{"formula": "ordered Hf₀.₅Zr₀.₅Cr₂", "sg": "F-43m, cubic", "xc": "DFT-LDA", "mean density of states in a window of roughly ±0.4 eV centred on E_F [states/eV per atom]": 0.814}
{"formula": "V₅Mo₂", "sg": "C2/m, monoclinic", "xc": "DFT (r2SCAN)", "shortest nearest-neighbor distance [Å]": 2.554}
{"formula": "ordered MgGe₀.₅Si₀.₅O₃", "sg": "P2₁/c, monoclinic", "xc": "rigid-ion Morse (force field)", "compression modulus [GPa]": 230}
{"formula": "Cd₂SnO₄", "sg": "C2/m, monoclinic", "case": "(100) surface, 10.0 Å thick layer", "xc": "DFT (PBEsol)", "EA [eV]": 5.46}